Simulation summary

Task: estimate the SCAN result for NaGeTaO5 (space group C2/c).
Answer: net moment 0.00 μB per atom

Task: estimate the r²SCAN+rVV10 result for Rb$_2$Ba$_2$Te$_3$ (space group #198).
Answer: net moment 0.00 μB per atom